HSE06 on r2SCAN geometries predicts that an O atom (bonded to 1 In and 2 Zn; 2.59 Å from the defect) at interstitial H (charge -1; as H on metal; nearest metals In at 1.8 Å, Zn at 2.1 Å, In at 2.8 Å, Ga at 3.1 Å and Zn at 3.3 Å) in melt-quenched amorphous InGaZnO4 (quench rate 270 K/ps) (remark: such values missed their lab check; a learned potential made the glass; usually not the lowest form at this charge; includes a lasting rearrangement of the glass) has an oxygen-17 quadrupolar coupling C_Q of 5.27 MHz.